With Ziman's formula (on r²SCAN's electron-phonon coupling, with PBEsol's spin-orbit correction), we obtain for SbZr2 [I4/mmm, No. 139] a temperature coefficient of the phonon-limited resistivity at 300 K of 0.357 % per K. With Ziman's formula (on r²SCAN's electron-phonon coupling, with PBEsol's spin-orbit correction), we obtain for C3Ta2Ti2 [R-3m, No. 166] (spin-orbit: if heavy) a temperature coefficient of the phonon-limited resistivity at 300 K of 0.487 % per K. With Ziman's formula (on r²SCAN's electron-phonon coupling, with PBEsol's spin-orbit correction), we obtain for Hf6NiSb2 [P-62m, No. 189] a temperature coefficient of the phonon-limited resistivity at 300 K of 0.351 % per K. Calculations on Bi3Sc4Se [Cmmm, No. 65] with Ziman's formula (on r²SCAN's electron-phonon coupling, with PBEsol's spin-orbit correction) yield a temperature coefficient of the phonon-limited resistivity at 300 K of 0.359 % per K.